* hexagonal WN [No. 187], (11-20)-oriented surface, 8.6 Å thick layer: PBE mean distance to the nearest neighbour 2.140 Å, distance between the film's outermost nuclei 7.050 Å, shortest distance between two atoms 2.099 Å
* trigonal MgCd2ZnS4 [No. 156], (11-20)-oriented surface, 4.0 Å thick layer: PBEsol mean distance to the nearest neighbour 2.354 Å, distance between the film's outermost nuclei 2.530 Å, shortest distance between two atoms 2.247 Å
* C14 ScOs2, Ti_Sc, sublattice concentration 1/12: r2SCAN density of states within about 0.4 eV of the Fermi level 0.860 states/eV per atom
* GeSc2Te4 [I-4m2]: PBEsol volume 27.9 Å³/atom
* monoclinic CdGeI4 [No. 6], sheet, 3L: HSE06@PBE (remark: doubtful: the step to a band edge, which was taken from another method's bands, may not hold here) electron affinity 3.66 eV
* rock-salt RbF, (001)-oriented surface, 16.8 Å thick layer: HSE06@PBE ionization energy 7.45 eV
* Tl2WCl6 [Fm-3m], (110) surface, 10.7 Å film: PBEsol density of states within about 0.2 eV of the Fermi level 1.242 states/eV per atom
* tetragonal ScTaFeCo [No. 99], (110)-oriented surface, 8.7 Å thick layer: PBE computed band gap 0.00 eV
* trigonal SnPt2Se6 [No. 164], Se_Sn⁰, supercell of 36 atoms: PBE+D3(BJ) mean outward shift of the defect site's first shell of neighbours -0.036 Å, largest shift of a host atom 0.038 Å
* TaAg [P4/nmm], (001) surface, 6.0 Å film: r2SCAN mean distance to the nearest neighbour 2.829 Å, distance between the film's outermost nuclei 4.477 Å, shortest distance between two atoms 2.822 Å
* orthorhombic SnGeSi [No. 46]: PBEsol density of states within about 0.2 eV of the Fermi level 0.095 states/eV per atom
* monoclinic MnFeS2O8 [No. 12]: PBE mean distance from Mn to its 6 nearest neighbours 2.213 Å, mean distance from Fe to its 6 nearest neighbours 2.156 Å
* VSe2, Nb_V in a sheet, with 25% niobium and +1.5% equibiaxial strain in the sheet plane: r2SCAN (remark: not the ground state; doubtful) net spin moment of the cell 3.406 μB, largest spin moment on one atom 1.267 μB
* tetragonal Ba2Mg4PbSb3 [No. 115]: vdW-DF-C09 (remark: doubtful: it includes the strain energy of another functional's geometry) energy of mixing from BaMg2Pb2 and BaMg2Sb2 in the P4/nmm structure 9.770 meV/atom
* MnFeCo [I4mm]: MEAM (force field) lowest optical phonon at the zone centre (negative if imaginary) 224.0 cm⁻¹
* monoclinic Ga5PAs4 [No. 8], Se_As (site 1 of 4), sublattice concentration 1/20: PET-OMat-S (machine-learned potential) substitution energy -0.23 eV